Calculated properties

We ran LDA on PbTiSr2O6 [Fm-3m] and found that its mh* (harmonic average over directions) is 1.202 m_0.
When GeTi3O8 [Immm] is calculated with WC, the mh* (harmonic average over directions) is 1.997 m_0.
We ran LDA on KBaPbNbO6 [F-43m] (remark: doubtful) and found that its mh* (harmonic average over directions) is 1.412 m_0.
We ran rev-vdW-DF2 on NiN6H12O4 [C2/m] (+2.4% [010] uniaxial strain) (remark: doubtful) and found that its mh* (harmonic average over directions) is 4.868 m_0.
When Ta2LiNaO6 [R3] is calculated with mBJ, the mh* (harmonic average over directions) is 3.443 m_0.
We ran PBE on VCa3O4 [Pm-3m] and found that its mh* (harmonic average over directions) is 3.406 m_0 and its maximum atom-resolved spin moment is 2.931 μB.
When GeSn3Si2N8 [C2] ((001) in-plane biaxial strain of +0.75%) is calculated with PBEsol, the mh* (harmonic average over directions) is 1.506 m_0, the strain energy per atom is 1.017 meV per atom and the average in-plane stress (σxx + σyy)/2 (tensile > 0) is 2.249 GPa.
When SiGe [R-3m] (+0.5% [0001] uniaxial strain) is calculated with LDA (remark: doubtful: the gap is so narrow that the bands may be inverted), the mh* (harmonic average over directions) is 0.147 m_0.
When Rb2MgZnF6 [P4/mmm] (-0.75% biaxial strain in the (001) plane) is calculated with PBEsol (remark: doubtful), the mh* (harmonic average over directions) is 1.146 m_0.
When Ga3In2Sb3N8 [Pm] is calculated with r2SCAN (remark: doubtful: the gap is so narrow that the bands may be inverted), the mh* (harmonic average over directions) is 1.569 m_0.
We ran LDA on SiGe5N8 [Pm] (+1.5% biaxial (010) strain at constant perpendicular cell length) (remark: doubtful) and found that its mh* (harmonic average over directions) is 5.457 m_0.
When InAlYScO6 [R3] is calculated with PBE (remark: doubtful), the mh* (harmonic average over directions) is 2.634 m_0.